Simulation summary

* VW (space group Cmmm), -2% biaxial strain in the (001) plane: DFT-PBE average volume per atom 14.5 Å³ per atom
* CSi2 (space group #12): DFT-r2SCAN mean C-site bond distance (CN = 4) 1.705 Å
* InGaNAs (space group #160), +2.4% biaxial strain parallel to (0001): DFT-r2SCAN mean density of states in a window of roughly ±0.2 eV centred on E_F 0.191 states/eV per atom, ΔE vs. the undeformed cell 8.530 meV/atom, avg. in-plane stress (+ = tension) 2.921 GPa
* ordered Sn0.2Si0.8C (space group #156), +0.8% biaxial strain parallel to (0001): GFN1-xTB (tight binding) (remark: without LO-TO splitting) highest phonon wavenumber at q = 0 (without LO–TO splitting) 856 cm-1
* Zr2TaCo2Si3 (space group Cmc21): DFT-PBEsol mean density of states in a window of roughly ±0.4 eV centred on E_F 0.645 states/eV per atom
* Au3Ag2Sn (space group C2/m), -1.5% biaxial strain in the (001) plane: DFT-PBE mean density of states in a window of roughly ±0.2 eV centred on E_F 0.222 states/eV per atom
* ordered AlSb0.25As0.75 (space group #215): PET-OMAD-S+D3(BJ) (machine-learned potential) ΔH_f -0.25 eV atom⁻¹
* PtPd2NiSi4 (space group Pm), +2% uniaxial strain along [010]: DFT-PBE mean density of states in a window of roughly ±0.2 eV centred on E_F 0.256 states/eV per atom
* LuGa3Te4 (space group #97): DFT-PBE mean density of states in a window of roughly ±0.2 eV centred on E_F 0.354 states/eV per atom
* GeSi3O8 (space group C2), +1.6% biaxial strain in the (001) plane, other dimensions held: DFT (LDA) electron band mass 0.58 m_0
* SiGe2C (space group #156): rev-vdW-DF2 mean density of states in a window of roughly ±0.2 eV centred on E_F 0.340 states/eV per atom, average band velocity magnitude at E_F 7.351 10⁵ m/s
* Sn2Si2CGe3 (space group #6): r2SCAN+rVV10 (remark: doubtful: it includes the strain energy of another functional's geometry) ΔH_f 0.23 eV atom⁻¹